Within r2SCAN ΔSCF on r2SCAN+rVV10 geometries, a surface Rh atom (bonded to 9 Rh, and to C of the adsorbate; level with the adsorbate-free surface's top heavy atom; one of 6 alike) beside reacted InMe3 (split into CH3In (on Rh) and 2 × CH3 (on Rh)) on clean Rh(111) (surface concentration Γ = 1.01 nm⁻²) (remark: its lab check passed, but had no case like this; other products may be lower) is found to have a core-level Rh 3d5/2 binding energy (from the Fermi level, calibrated to one measured line) of 306.98 eV, a core-level Rh 3d5/2 binding-energy shift (relative to the substrate's own line) of -0.24 eV, an initial-state part of the Rh 3d5/2 shift (relative to the substrate's own line) of -0.31 eV and a final-state (screening) part of the Rh 3d5/2 shift (relative to the substrate's own line) of 0.07 eV.